First-principles data

[GGA-PBEsol] Au_3 on ML 1T-SnS2, putative global minimum, unreacted with the surface (remark: the same calculation in r2SCAN+rVV10 missed its lab check; a much lower form may have been missed; the flat form may be barely stable, or a saddle): E/atom above the bulk metal = 1.24 eV, cluster binding energy per atom with respect to atoms in vacuum (> 0 if bound) = 2.49 eV
[RPBE] 4-atom Pd cluster on the Rh(111) surface, putative global minimum, unreacted with the surface (remark: the same calculation in r2SCAN+rVV10 missed its lab check; a larger cell may hold a lower, longer shape; this method wrongly makes the bulk metal magnetic): E/atom above the bulk metal = 0.18 eV